optB86b-vdW gives Ge4 Si1 Sn3 (Cm) (P = 0.5 GPa) a calculated band gap of 0.0 eV.